Simulation summary

irarsite (AsIrS) (space group #198) (light: lamp, lifetime: 1, gap: G0W0, bands: semilocal) was studied in a photovoltaic cell's simulation (drift-diffusion, with G0W0's gap and AMSET on r²SCAN's bands), where its power conversion efficiency under lamp illumination equals 2.03 %, its open-circuit voltage under lamp illumination equals 1.06 V, its short-circuit current per unit incident power under lamp illumination equals 24 mA/W and its J–V curve fill factor under lamp irradiation equals 81 %.
Within a photovoltaic cell's simulation (drift-diffusion, with HSE06's gap and AMSET on r²SCAN's bands), CdCsLuTe<sub>3</sub> (space group #63) is found to have a power conversion efficiency under lamp illumination of 9.43 %, a J–V curve fill factor under lamp irradiation of 76 %, a short-circuit current per unit incident power under lamp illumination of 126 mA/W and an open-circuit voltage under lamp illumination of 0.98 V.
GeScSe<sub>3</sub> (space group #148) (light: lamp, lifetime: 1, gap: HSE06, bands: semilocal) was studied in a photovoltaic cell's simulation (drift-diffusion, with HSE06's gap and AMSET on r²SCAN's bands), where its power conversion efficiency under lamp illumination equals 12.15 %, its open-circuit voltage under lamp illumination equals 0.77 V, its short-circuit current per unit incident power under lamp illumination equals 206 mA/W and its J–V curve fill factor under lamp irradiation equals 77 %.
Within a photovoltaic cell's simulation (drift-diffusion, with HSE06's gap and AMSET on r²SCAN's bands), RbGe3As3 (space group Pnma) is found to have a power conversion efficiency under lamp illumination of 16.1 %, a J–V curve fill factor under lamp irradiation of 71 %, a short-circuit current per unit incident power under lamp illumination of 430 mA/W and an open-circuit voltage under lamp illumination of 0.53 V.
LaSiTe<sub>3</sub> (space group #14) was studied in a photovoltaic cell's simulation (drift-diffusion, with HSE06's gap and AMSET on r²SCAN's bands), where its power conversion efficiency under lamp illumination equals 12.3 %, its J–V curve fill factor under lamp irradiation equals 78 %, its short-circuit current per unit incident power under lamp illumination equals 186 mA/W and its open-circuit voltage under lamp illumination equals 0.85 V.
anti-Ruddlesden–Popper Ca4As2O (space group I4/mmm) (light: lamp, lifetime: 1, gap: HSE06, bands: semilocal, shift: -0.13) was studied in a photovoltaic cell's simulation (drift-diffusion from r²SCAN+rVV10 and HSE06, with an input set by hand) (remark: with an input set by hand), where its power conversion efficiency under lamp illumination equals 14.88 %, its open-circuit voltage under lamp illumination equals 0.81 V, its short-circuit current per unit incident power under lamp illumination equals 236 mA/W and its J–V curve fill factor under lamp irradiation equals 78 %.
Within a photovoltaic cell's simulation (drift-diffusion, with HSE06's gap and AMSET on r²SCAN's bands), ilmenite-type O<sub>3</sub>SnTi (space group #148) is found to have a power conversion efficiency under lamp illumination of 5.97 %, a J–V curve fill factor under lamp irradiation of 73 %, a short-circuit current per unit incident power under lamp illumination of 132 mA/W and an open-circuit voltage under lamp illumination of 0.62 V.
Within a photovoltaic cell's simulation (drift-diffusion from r²SCAN+rVV10 and HSE06, with an input set by hand), As<sub>4</sub>Si<sub>3</sub> (space group #215) (light: lamp, lifetime: 1, gap: HSE06, bands: semilocal, shift: 0.21) (remark: with an input set by hand) is found to have a power conversion efficiency under lamp illumination of 3.7 %, an open-circuit voltage under lamp illumination of 0.20 V, a short-circuit current per unit incident power under lamp illumination of 372 mA/W and a J–V curve fill factor under lamp irradiation of 50 %.